When the gas-phase reaction NiMe2(tmeda) → NiMe2 + tmeda (tmeda: tetramethylethylenediamine) is calculated with PBE0-D3(BJ) (remark: not checked against measurements; a ground state's spin is unsure), the bond dissociation enthalpy (BDE) at 298 K is 164.5 kJ mol⁻¹ and the reaction entropy at a temperature of 298 K and a pressure of 1 bar is 231 J/(mol K).
We ran DLPNO-CCSD(T)/CBS//B3LYP-D4 plus ωB97M-V/SMD solvation on the aqueous reaction Si(OH)₃-NH₂ + F⁻ (Si–N cleavage, SiN_x cluster model) (2 additional explicit water molecules, 1 M etchant, associative mechanism) (remark: this method missed its lab check; in ωB97M-V/SMD it lies below a neighboring minimum, so is no barrier from that side) and found that its G_rel of the 3rd TS (H transfer, T = 25 °C, zero at separated reactants) is 20.5 kJ mol⁻¹.
We ran B3LYP-D4/C-PCM with no outer waters on [Pb(NO₃)₂(H₂O)₂] (solvent: water) (roughly pentagonal pyramidal, singlet, ligand bound by 4 O; ligand, in any protonation state: nitrate) (remark: a structure keeps a stray imaginary mode) and found that its harmonic wavenumber of the highest-frequency mode is 3826 1/cm.
We ran transition-state theory on rev-vdW-DF2//r2SCAN+rVV10 on the reaction PH2* → PH* + H* (decomposition of an adsorbed fragment; the group's H moves to a surface Si atom that is two bonds from its site, and its P atom bonds to a surface Si atom that is two bonds from its site) at the two atoms of one dimer (Si-PH2 and Si-H) on otherwise clean Si(001)-2×1 under +3.0% in-plane strain (2.51 nm² supercell) (remark: r2SCAN+rVV10 missed its lab check on barriers; a bare dimer is flat rather than buckled in some state; a spin crossing wasn't calculated; its electronic state is in doubt; on this stretched face a flat dimer may be lower) and found that its log10 k (s⁻¹) for barrier crossing from the initial state of the path, 400 °C is 7.4, its log10 k (s⁻¹) for barrier crossing from the initial state of the path, 600 °C is 8.5, its log10 k (s⁻¹) for barrier crossing from the initial state of the path, 800 °C is 9.2 and its log10 k (s⁻¹) for barrier crossing from the initial state of the path, 1000 °C is 9.7.